Task: estimate the r2SCAN result for a dilute S solute in purple plague (AuAl2) (Fm-3m) (remark: it replaces Au).
Answer: binding energy Eb of the most strongly bound adjacent solute–vacancy pair 0.83 eV

Task: estimate the r2SCAN result for orthorhombic IrRh2V3 (Ima2).
Answer: zz component of the Ir electric-field-gradient tensor in its principal axis system 4.05 ×10²¹ V/m², EFG asymmetry (Ir) 0.17, Ir quadrupolar coupling constant CQ (absolute value) 80.0 MHz and highest Ir NQR frequency 40.2 MHz

Q: What does r2SCAN give for monoclinic Ir2NiPt2Rh4 (C2/m)?
A: The Ir quadrupolar coupling constant CQ (absolute value) is 102 MHz, the highest Ir NQR frequency is 52.0 MHz, the zz component of the Pt electric-field-gradient tensor in its principal axis system is -0.63 ×10²¹ V/m² and the EFG asymmetry (Pt) is 0.37.

Task: estimate the r2SCAN result for the 197Au nuclear gamma resonance (NGR) spectrum of cubic Au3O12Sc4Sr (Im-3).
Answer: quadrupole splitting ΔEQ of Au -0.88 mm/s, zz component of the Au electric-field-gradient tensor in its principal axis system -7.28 ×10²¹ V/m² and EFG asymmetry (Au) 0.96

Task: estimate the HSE06 result for antimony at the germanium position (SbGe) in stannite Cu2GeSe4Zn.
Answer: emission bandwidth at 300 K for hole capture by a center of charge 0 0.26 eV

Q: What does r2SCAN+rVV10 give for monoclinic AuBa2P2 (C2/m)?
A: The zz component of the Au electric-field-gradient tensor in its principal axis system is 51.9 ×10²¹ V/m², the EFG asymmetry (Au) is 0.20, the Au quadrupolar coupling constant CQ (absolute value) is 687 MHz and the highest Au NQR frequency is 346 MHz.

Q: What does r2SCAN + spin-orbit coupling give for orthorhombic Co2HfZnZr (Imm2)?
A: The Hf orbital moment for magnetization along the c axis is -0.007 Bohr magnetons and the Zr orbital moment for magnetization along the c axis is -0.007 Bohr magnetons.

Task: estimate the r2SCAN + spin-orbit coupling result for valence-band holes in rhombohedral As4CdGa4S (R3m) (remark: The undoped crystal's own electrons and holes change the coefficient by 10 μV/K or more up to 10¹⁸ per cm³ at 900 K, and the second set's often at heavier doping and lower temperature too. Those values hang on the gap, and on giving electrons and holes the same relaxation time. r2SCAN usually makes a gap too narrow. HSE06 gives these bands a gap of 1.17 eV).
Answer: max. power factor/τ (T = 300 K) 3.9 ×10¹⁰ W/(m K² s), max. power factor/τ (T = 600 K) 14 ×10¹⁰ W/(m K² s) and max. power factor/τ (T = 900 K) 27 ×10¹⁰ W/(m K² s)

Q: What does HSE06 give for a vacant selenium site (VSe) in orthorhombic BaCuSeTe2Y (Cmcm) (remark: further charges may be stable)?
A: The transition level ε(0/2+) measured from the VBM is 0.71 eV and the transition level ε(0/2+) measured down from the CBM is 0.56 eV.

Task: estimate the r2SCAN with HSE06 band edges result for tungsten at the bismuth position (WBi) in trigonal Bi2Mg4O9 (P-3c1) (in equilibrium with the host's decomposition products) (remark: further charges may be stable).
Answer: defect formation energy with EF halfway between the VBM and CBM -0.33 eV

Q: What does r2SCAN + spin-orbit coupling give for monoclinic Al2BaP2 (P2_1/c) (remark: The undoped crystal's own electrons and holes change the coefficient by 10 μV/K or more up to 10¹⁸ per cm³ at 900 K, and the second set's often at heavier doping and lower temperature too. Those values hang on the gap, and on giving electrons and holes the same relaxation time. r2SCAN usually makes a gap too narrow. HSE06 gives these bands a gap of 1.56 eV)?
A: The Seebeck coefficient along the maximum-conductivity direction at zero doping and T = 600 K is 10 μV K⁻¹ and the Seebeck coefficient along the maximum-conductivity direction at zero doping and T = 900 K is 12 μV K⁻¹.

Q: What does r2SCAN give for orthorhombic Fe4Pd3Pt (Pmma)?
A: The zz component of the Pt electric-field-gradient tensor in its principal axis system is 2.88 ×10²¹ V/m² and the EFG asymmetry (Pt) is 0.55.

Task: estimate the r2SCAN+rVV10 result for triclinic Br10IrSm6 (P-1) (remark: 4f levels left out).
Answer: formation energy relative to the convex hull 0.0 meV/atom, density ρ 5.71 g/cm³, net non-4f magnetic moment 0.00 μB per formula unit and SOC-corrected formation energy -1.872 eV/atom

Task: estimate the r2SCAN with HSE06 band edges result for PtIn2 on Ga2AsSb(001) (remark: this method failed its lab check).
Answer: n-type SBH 0.23 eV and p-type SBH 0.18 eV

Task: estimate the GW (G₀W₀@r2SCAN) result for La2SiO5 (C2/c).
Answer: calculated bandgap 6.91 eV
In experiments on La2SiO5 (P21/c), the optical gap is 4.94 eV (undoped, indirect Tauc plot, diffuse reflectance).

Q: What does r2SCAN shifted to the HSE06 gap + spin-orbit coupling give for orthorhombic Bi2O8OsSr (Cmmm)?
A: The direct contribution to the absorption coefficient at 589 nm is 24 per μm.

Task: estimate the r2SCAN+rVV10 result for orthorhombic Br5Hg2Tl (Cmcm).
Answer: zz component of the Hg electric-field-gradient tensor in its principal axis system -35.2 ×10²¹ V/m², EFG asymmetry (Hg) 0.29, Hg quadrupolar coupling constant CQ (absolute value) 330 MHz and highest Hg NQR frequency 167 MHz

Q: What does HSE06 give for Cr on Al's site in amorphous Al2O3 (remark: this method missed its lab check; a learned potential made the glass; only 2 of 6 sites gave a value)?
A: The site-to-site standard deviation of the vertical transition level (+3 → +2) relative to the valence band maximum is 1.03 eV.

Q: What does r2SCAN+rVV10 with HSE06 band edges give for Pnma Bi2S3(100) on F-43m AlAs(110)?
A: The conduction band lineup (Bi2S3 measured from AlAs) is -1.69 eV.

Q: What does r2SCAN with HSE06 band edges give for manganese at the titanium position (MnTi) in monoclinic BaO11Ti5 (P2_1/c) (4e (0.49, 0.17, 0.07), under optimal growth conditions for forming this defect)?
A: The formation energy at the VBM for charge state +1 is -0.96 eV, the formation energy at the VBM for charge state 0 is -0.05 eV and the formation energy at the VBM for charge state -1 is 2.98 eV.

Task: estimate the r2SCAN with HSE06 band edges result for vanadium at the zirconium position in rhombohedral BaO3Zr (R-3c) (in the growth limit that most favours this defect).
Answer: formation energy at the VBM for charge state +1 -1.80 eV, formation energy at the VBM for charge state 0 0.76 eV, formation energy at the VBM for charge state -1 3.83 eV and formation energy at the VBM for charge state -2 7.72 eV

Q: What does r2SCAN+rVV10 give for I4_1md NbAs(001)/P2_13 CoSi(100) (remark: the work of separation and contact potential missed their lab checks)?
A: The ideal work of separation is 2.18 J/m² and the contact potential difference Φ(NbAs) − Φ(CoSi) is -0.13 eV.

Q: What does r2SCAN give for monoclinic Cr2Ge2La2N (C2/m)?
A: The Curie–Weiss temperature is -639 K.

Task: estimate the r2SCAN+rVV10 result for orthorhombic BaBi2Pt (Cmmm).
Answer: zz component of the Pt electric-field-gradient tensor in its principal axis system 33.5 ×10²¹ V/m² and EFG asymmetry (Pt) 0.32